compound, symmetry, system, measured, functional, result
monoclinic CsTaOF₄, No. 12, -, -, r2SCAN, ρ_calc 5.46 g/cm³; cohesive energy of the solid 5.54 eV atom⁻¹
TaO2(CNO), C2, -, -, r2SCAN+rVV10, ρ_calc 4.84 g/cm³; cohesive energy of the solid 6.18 eV atom⁻¹
orthorhombic Sc₂Cr₃Si₄, No. 62, NM calculation, -, r2SCAN, ρ_calc 4.75 g/cm³; cohesive energy of the solid 4.62 eV atom⁻¹; N(EF) 0.341 per eV per atom
tetragonal yttrium fluorosulfide, -, -, "density 4.79 g/cm³ (tetragonal PbFCl type, X-ray density)", r2SCAN+rVV10, ρ_calc 4.83 g/cm³; ΔE vs. competing phases -36 meV per atom; cohesive energy of the solid 6.17 eV atom⁻¹
orthorhombic Pd₃Ge, No. 55, -, -, r2SCAN, ρ_calc 10.48 g/cm³; ΔE vs. competing phases 152 meV per atom; cohesive energy of the solid 4.33 eV atom⁻¹; N(EF) 0.40 per eV per atom
RaPbO3, Pm-3m, -, -, r2SCAN, ρ_calc 9.80 g/cm³; ΔE vs. competing phases -26 meV per atom; cohesive energy of the solid 4.41 eV atom⁻¹; N(EF) 0.12 per eV per atom
orthorhombic RbNa₂, No. 74, -, -, PBEsol, ρ_calc 1.39 g/cm³; N(EF) 0.56 per eV per atom
cubic BaPtSi, No. 198, -, -, r2SCAN, ρ_calc 8.04 g/cm³; ΔE vs. competing phases -175 meV per atom; cohesive energy of the solid 5.21 eV atom⁻¹; N(EF) 0.21 per eV per atom
trigonal ThBeBH, No. 156, -, -, r2SCAN, ρ_calc 8.40 g/cm³; ΔE vs. competing phases 100 meV per atom; cohesive energy of the solid 4.93 eV atom⁻¹
orthorhombic K₂AgAlAs₂, No. 72, -, -, r2SCAN+rVV10, ρ_calc 4.07 g/cm³; cohesive energy of the solid 3.06 eV atom⁻¹
Ti2PTe2, R-3m, -, -, optB86b-vdW, ρ_calc 5.85 g/cm³; ΔE vs. competing phases -18 meV per atom; N(EF) 0.48 per eV per atom
Zr5Si3, I4/mcm, -, "Zr5Si3 (hexagonal, P63/mcm): density 5.88 g/cm³ (theoretical density)", r2SCAN, ρ_calc 5.87 g/cm³; cohesive energy of the solid 6.14 eV atom⁻¹; N(EF) 0.808 per eV per atom